Computed values

Formula; Space group; Case; Functional; Result
monoclinic AlBN2; #8; (010) facet, 5.4 Å thin film; PBE; electron affinity 2.97 eV
rhombohedral Ge3Si3N8; #146; -; PBEsol+D3(BJ); "theoretical widest gap in the density of states around EF 3.120 eV; theoretical energy gap between occupied and unoccupied states 3.120 eV"
zinc-blende GaSb; F-43m; neutral Ga vacancy, 32-atom cell, Sb-rich; PET-MAD-S 1.6 (machine-learned potential); ΔEf 1.81 eV
SrHfCu2Sb4; P4mm; -; PBE; "a 4.308 Å; c 10.17 Å"